Calculated properties

Calculations on Sr on Hf's site next to a vacancy of O in HfO2 (space group Pca21) (charge +1, spin 1/2, on the O site with 3 Hf at a mean 2.10 Å, about C1 symmetry, nucleus: Sr with 7 O at 2.30 to 2.72 Å, part of the defect, 2.67 Å from the atom with the most spin) with HSE06 (remark: this charge is never the stable one; the electron may be partly the host's own) yield a ⁸⁷Sr quadrupole coupling e²Qq/h of -123 MHz, a quadrupolar asymmetry parameter ηQ of 0.52, an atomic spin population (Voronoi partitioning) of 0.007 electrons, a Np↑ − Np↓ in the atom's PAW sphere of 0.003 electrons, a d contribution to the site's PAW-sphere spin magnetisation of 0.004 electrons and a f-projected spin magnetization within the atom's PAW sphere of 0.001 electrons. With RPBE//rev-vdW-DF2, we obtain for the reaction Rh(acac)(cod)* → Rh(cyclo[CCH2CH2CHCHCH2CH2CH])(acac)* + H* on Rh(211) precovered with 5.6 Al per nm² (1.78 nm² cell, acac: acetylacetonate, cod: 1,5-cyclooctadiene) an ETS − E(gas-phase reactant) of 0.12 eV. Calculations on Nb7B4C4 (space group Immm, #71) (r²SCAN geometry, a < b < c setting) with PBEsol + Boltzmann transport with a constant mean free path (remark: not checked against measurements) yield a transverse orbital magnetoresistance Δρ/ρ at Bλ = 100 T nm (averaged over three axes) of 3.9 %, a transverse orbital magnetoresistance Δρ/ρ at Bλ = 1000 T nm (averaged over three axes) of 94 %, an orbital Δρ∥/ρ0 averaged over three axes at Bℓ = 100 T·nm of 2.0 % and an orbital Δρ∥/ρ0 averaged over three axes at Bℓ = 1000 T·nm of 25 %. With r2SCAN, we obtain for a freestanding (001) thin film (t = 0.55 nm) of hafnium disilicide (space group Cmcm, #63) (conduction along [1-10] at 300 K, 3 atomic planes thick) (remark: not checked against measurements) a ballistic electrical conductance per unit transverse length of 4.03 G₀/nm, an area-specific ballistic conductance G_bal/A of 0.572 ×10¹⁵ S/m², a ballistic conductance per unit area normalised by its bulk value of 2.35 and an electrical conductivity normalized to the bulk value for the same constant relaxation time of 3.08. Calculations on Al(CH3)2Cl* → Al(CH3)Cl* + CH3* on the Al/Sc-terminated Al3Sc(111) surface with 16.4 preadsorbed Al atoms/nm² (slab area 1.16 × 10⁻¹⁴ cm² per cell) with harmonic transition-state theory on RPBE//rev-vdW-DF2 (remark: the surface itself rearranges; an adsorbed state may be short-lived; the saddle has no imaginary mode on a rigid slab; may be too fast, as any rise to the separated fragments isn't counted) yield a 200 °C forward rate constant, log10(k/s⁻¹) of 6.9, a 300 °C forward rate constant, log10(k/s⁻¹) of 7.7 and a 400 °C forward rate constant, log10(k/s⁻¹) of 8.3. Calculations on the reaction AlH2(Me-amd)* → AlH(Me-amd)* + H* on Al/Cu-terminated θ-CuAl2(101) (Me-amd: N,N'-dimethylacetamidinate) with harmonic transition-state theory on r2SCAN+rVV10//rev-vdW-DF2 (remark: the same calculation in rev-vdW-DF2 missed its lab check on barriers; no saddle, as the path falls straight to the products) yield a 200 °C forward rate constant, log10(k/s⁻¹) of 12.4, a 300 °C forward rate constant, log10(k/s⁻¹) of 12.7, a 400 °C forward rate constant, log10(k/s⁻¹) of 12.9, a log10(k_rev/s⁻¹) at 300 °C, per site at unit coverages of 8.2 and a log10 of the probability of reaction per surface impingement from the gas at 300 °C of 0.0. Calculations on the band of the skeletal bend at CH bonded to two C and Hf (mixed with the bend of CH bonded to two C and Hf; skeletal bend at Hf bonded to 10 C, Cl and O; the higher in wavenumber of 2 such; 4 modes per cell) at the reacting site after the step O-H* + HfCp2Cl2 → O-Hf(C5H5)2Cl* + HCl on α-cristobalite SiO2(101) with 4.9 single silanols per nm² (1.6 nm² cell) with r2SCAN+rVV10 (remark: not checked against measurements; the product may have lower forms) yield an IR intensity per cell with the field normal to the surface of 1.7 km/mol. With r2SCAN, we obtain for Zr interstitial at the 30° Shockley partial dislocation in silicon (space group Fd-3m, #227) (Burgers vector 1/6⟨112⟩, line along ⟨110⟩, glide plane (111), core structure: glide set, with its core atoms paired along the line, one defect per 15.4 Å of line) a nearest-neighbour distance of Zr in the bulk, charge state +1 of 2.52 Å, a Löwdin atomic charge on Zr in the bulk (q = +1) of 0.15 e and a Hirshfeld moment on the Zr atom in the bulk crystal (q = +1) of 0.88 μ_B. Calculations on gaseous SF3Br (name: bromotrifluorosulfur) with G0W0@ωB97X-D3(BJ)//ωB97X-D3(BJ) yield a vertical ionization energy from occupied level 7 (counted from the HOMO, degenerate levels as one) of 16.0 eV, a vertical ionization energy from occupied level 8 (counted from the HOMO, degenerate levels as one) of 17.4 eV, a vertical ionization energy from occupied level 9 (counted from the HOMO, degenerate levels as one) of 18.7 eV, a vertical ionization energy from occupied level 10 (counted from the HOMO, degenerate levels as one) of 19.5 eV and a vertical ionization energy from occupied level 11 (counted from the HOMO, degenerate levels as one) of 19.7 eV. With r2SCAN with half a core hole, we obtain for an O atom (of a hydroxyl; neighbours Ga at 1.85 Å (which has 4 O), Ga at 1.88 Å (4 O); H at 1.028 Å; 1.03 Å from the defect) at interstitial H (charge +1; as a hydroxyl; nearest metals Ga at 2.4 Å, Ga at 2.5 Å, Ga at 2.5 Å, Zn at 2.6 Å and Zn at 2.7 Å) in amorphous Ga-Zn-O with Ga:Zn = 1:1 (remark: such values missed their lab check; a learned potential made the glass) a shift in the O K-edge absorption threshold with respect to the same atom without the defect of 2.48 eV and a shift in the center of gravity of the O K-edge absorption relative to the same atom without the defect of 1.87 eV. With LAK on r2SCAN geometries, we obtain for a Ga atom (bonded to 4 O at 1.81 to 1.92 Å) (the lower in coupling of 2 such) in In-Ga-Zn oxide (amorphous, 2:3:1 metal atomic ratio) (no defects, quench #8) (remark: such values missed their lab check; a learned potential made the glass) a ⁷¹Ga quadrupole coupling constant (C_Q) of 22.4 MHz. Calculations on the aqueous conversion of [Cd(C3H4N2)2(H2O)4]²⁺ (octahedral, singlet, ligand bound by 2 ring N, protonated at ring N ×2) to [Cd(C3H4N2)2(H2O)3]²⁺ (trigonal bipyramidal, singlet, ligand bound by 2 ring N, protonated at ring N ×2) (balanced by liquid water; ligand, in any protonation state: pyrazole) with PBE0-D3(BJ)/SMD//B3LYP-D4 with no outer waters (remark: not checked against measurements) yield a standard Gibbs energy difference (products − reactants) at 25 °C of 3.6 kJ/mol. Calculations on inward migration of O at the Si-terminated t-WSi2(112) surface (weakest-bound O_ads of 4 per cell (4.8 atoms nm⁻²), starting in the first 2.15 Å below the surface and ending 2.15–4.3 Å below it, both at minimum-energy sites, coadsorbates staying on the surface) with BEEF-vdW + harmonic transition-state theory on rescaled rev-vdW-DF2 geometries and vibrations (remark: not checked against measurements; a lower route may have been missed) yield a decadic logarithm of the 200 °C rate coefficient in s⁻¹ of -15.0, a decadic logarithm of the 300 °C rate coefficient in s⁻¹ of -10.1 and a decadic logarithm of the 400 °C rate coefficient in s⁻¹ of -6.7. Calculations on La on C's site in 3C-SiC (space group F-43m) (charge +3, La relaxed off the site) with PBEsol (partly with r2SCAN force constants) + T-matrix (remark: not checked against measurements; the defect's scattering is probably a little low; a charged defect's resonance can depend on the cell's size; from a small supercell, whose images affect the defect strongly) yield a lowest phonon scattering resonance frequency (sharp or broad) from phase-shift analysis of 2.8 THz. Calculations on initially bare GaAs(110), after adsorbing 1.5 Br per nm² (1.35 nm² cell) with r2SCAN+rVV10 (remark: this method missed its lab check on level shifts) yield a ΔV_vac relative to the unmodified surface, referenced to the bulk-like potential in the slab interior of 0.38 eV. With RPBE, we obtain for an isolated N adatom on Ru(10-10) (remark: the same calculation in r2SCAN+rVV10 missed its lab check on barriers; the slab's magnetism may be an artefact) a minimum activation energy for surface diffusion by hopping of 0.620 eV. Calculations on a vacancy–Te defect pair (V_{In}–Te_{As}) in CuAu-type InGaAs2 (In and Ga in alternate (001) planes (the real alloy is mostly random), charge -2, atom: In with 3 As at 2.62 to 2.63 Å and 1 Te at 2.81 Å, 2.8 Å from the defect) with HSE06 ΔSCF on r2SCAN geometries (remark: such values missed their lab check, which had only other elements; one k-point can split like atoms by about 0.3 eV) yield an In 3d core-level shift relative to the perfect crystal of -0.26 eV. With HSE06 ΔSCF on r2SCAN+rVV10 geometries, we obtain for a surface O atom (bonded to 3 Al; 1.3 Å below the adsorbate-free surface's top heavy atom) beside intact adsorbed pyridine on bare a-Al2O3 (θ = 0.90 nm⁻²) (remark: one small patch, and a learned potential made the glass; a bond of the surface opens) an O 1s binding energy (referenced to the vacuum level of the adsorbate-free surface, calibrated to one measured line) of 536.99 eV and a binding energy offset of the oxygen 1s photoemission peak from the substrate's own peak of 0.16 eV. With G0W0@ωB97X-D3(BJ)//ωB97X-D3(BJ), we obtain for gaseous SiH2(OEt)2 (name: diethoxysilane) a vertical ionization energy from occupied level 13 (counted from the HOMO, degenerate levels as one) of 16.8 eV and a vertical ionization energy from occupied level 14 (counted from the HOMO, degenerate levels as one) of 18.3 eV. Calculations on CpHf(NMe2)3 adsorbed on clean Mo(110) (non-dissociative adsorption, θ = 0.89 nm⁻²) with r2SCAN+rVV10 (remark: partly dissociated, with a bond stretched by over 18%) yield a distortion energy of the surface on adsorption of 0.79 eV, an adsorbate preparation energy of 6.80 eV and an interaction energy of the deformed adsorbate and surface of -11.50 eV. Calculations on a Zr–Ca defect pair (Zr_{Ga}–Ca_{Ga}) in monoclinic gallium oxide (ground-state configuration in each charge state) with HSE06 (remark: the supercell may bias an open shell's anisotropy; it may have changed its form; not checked against measurements) yield a thermodynamic transition level ε(+1/0) relative to the valence band maximum under -2% biaxial strain in the (001) plane of 0.529 eV. With r2SCAN+rVV10 on r2SCAN geometries, we obtain for one impact of a neutral 5 eV Cl atom on rearranged form of amorphous Si3N4 with NH2 and NH (incident along the normal, aimed at a point 0.1 Å from the highest Si atom, on a line that passes 0.60 Å from H 0.7 Å above the top and 0.66 Å from N at the top, slab at 0 K) (remark: not checked against measurements; one trajectory, not a mean; a learned potential made the glass) a net reaction energy of the Cl impact, relaxed slab with Cl and all ejecta at rest, against the untouched slab and free projectile of -1.88 eV. Calculations on a Mg–Li defect pair (Mg_{Zn}–Li_{Zn}) in IGZO (space group P2/m, #10) (Ga and Zn ordered in rows, charge 0, spin 1/2, about C1 symmetry, nucleus: Zn with 4 O at 1.97 to 2.03 Å, 2.03 Å from the atom with the most spin) with r2SCAN on HSE06 geometries (remark: the isotropic part lacks core polarization) yield a ⁶⁷Zn isotropic hyperfine interaction A_iso of -14.7 MHz and a ⁶⁷Zn anisotropic hyperfine constant b (A∥ = a + 2b) of -1.24 MHz. With harmonic transition-state theory on RPBE//rev-vdW-DF2, we obtain for breakdown of RuH(PF3)3 already adsorbed on Al/Ru-terminated RuAl(110) into RuH(PF3)2* and PF3* (remark: an earlier saddle may be higher) a 200 °C forward rate constant, log10(k/s⁻¹) of 9.5, a 300 °C forward rate constant, log10(k/s⁻¹) of 10.0, a 400 °C forward rate constant, log10(k/s⁻¹) of 10.4 and a log10(k_rev/s⁻¹) at 300 °C, per site at unit coverages of 5.2.